With r²SCAN fit to orders, Monte Carlo, we obtain for NiAs-type MnSe (transition: Néel) a Néel point from a spin-model fit to magnetic orders of 478 K. Experiment gives MnSe (NaCl type, Fm-3m) a Néel temperature of 150 K (electrical measurements).
With r²SCAN+U fit to orders, Monte Carlo, we obtain for Mn2F5 in P-1, #2 a Néel point from a spin-model fit to magnetic orders of 140 K. Measurements on Mn2F5 (phase not stated) find a Néel temperature of 54 K (magnetic measurements).
With r²SCAN fit to orders, Monte Carlo, we obtain for TiTcO4 in I4_1md, #109 (transition: Néel) a Néel point from a spin-model fit to magnetic orders of 108 K.
Calculations on NiTeO4 in P2_1/c, #14 (transition: Néel) with r²SCAN+U fit to orders, Monte Carlo yield a Néel point from a spin-model fit to magnetic orders of 48 K.
Calculations on Mg3IrO6 in Ia-3 (transition: Néel) with r²SCAN fit to orders, Monte Carlo yield a Néel point from a spin-model fit to magnetic orders of 196 K.
Calculations on Ni5HfO4(BO3)2 in Pnma, #62 (transition: Néel) with r²SCAN+U fit to orders, Monte Carlo yield a Néel point from a spin-model fit to magnetic orders of 51 K.
Calculations on CrVO3 in R-3, #148 (transition: Néel) with r²SCAN+U fit to orders, Monte Carlo yield a Néel point from a spin-model fit to magnetic orders of 144 K. Experimentally, CrVO3 (phase not stated) has a Néel temperature of 163 K (approximate).